| Compound | Symmetry | System | Functional | Remark | Result |
|---|---|---|---|---|---|
| a-HfO2 substrate with 6.7 OH per nm² after the Ru(DMBD)(CO)3 precursor has reacted to give surface-bound Ru(DMBD)(CO)2 and free CO | - | reaction Ru(dmbd)(CO)2* + H2 → Ru(dmbd)(CO)(H2)* + CO, 1.19 nm² periodic slab, gas held at 10 Pa | transition-state theory on optB88-vdW//r2SCAN+rVV10 | not checked against measurements; a higher saddle may lie on the way; one patch of a glass that a learned potential made; the ligand could probably leave far faster unaided; the precursor's own reaction is doubtful; the saddle covers only part of the step; with estimated vibrations | decadic logarithm of the rate coefficient in s⁻¹ for reaction out of the adsorbed state at 250 °C 0.0 |
| otherwise H-passivated GaN(0001) slab in which one In replaces the nearest like top-layer atom not bonded to the reactive site | - | reaction NH3(g) + CH3* → NH2* + CH4(g) (exchange with a surface group; the molecule's H atom bonds to the surface group's C atom, and the rest of the molecule stays on the surface) at a surface Ga atom, H on 3 of every 4 surface atoms, including a neighbouring Ga, 1.05 nm² slab cell | RPBE//r2SCAN+rVV10 | not checked against measurements | barrier height referenced to the adsorbed state 1.48 eV; apparent activation energy (TS relative to the separated reactants) 0.36 eV; reverse activation energy from the adsorbed products 0.40 eV |
| α-GeSe | No. 62 | hafnium at the germanium position (HfGe) | DD-RSH-CAM | spin-orbit coupling matters here, and is left out; a less sure level; less sure for a partly filled d or f shell | (1+/2+) charge transition level above the VBM 0.79 eV; (1+/2+) charge transition level below the CBM 0.50 eV; (0/1+) charge transition level above the VBM 1.08 eV; (0/1+) charge transition level below the CBM 0.21 eV |
| the gas-phase reaction MoOBr → MoBr + O | - | - | ωB97M(2)//PBE0-D3(BJ) | not checked against measurements | reaction enthalpy Δ_rH at T = 298 K 627.8 kJ/mol |